r2SCAN run on Pt2Bi3 [R-3c] finished: volume per atom = 26.0 A^3/atom
r2SCAN run on Al₂CoIr [Fm-3m, #225] finished: volume per atom = 12.6 A^3/atom
r2SCAN run on BeLiSb [P6₃mc, #186] finished: volume per atom = 16.9 A^3/atom
r2SCAN run on Hf₂N₃Y [P-3m1, #164] finished: volume per atom = 12.4 A^3/atom